DFT results

When KNaIrCl₆ (space group P3̄1c) is calculated with r2SCAN+rVV10 shifted to the HSE06 gap, the zero-frequency electronic refractive index is 1.96, the ε_inf is 3.86, the n(589 nm) is 1.81, the birefringence Δn at long wavelengths is 0.058, the birefringence Δn at 589 nm is 0.078 and the energy at which direct absorption first reaches 1 per micrometre is 1.44 eV.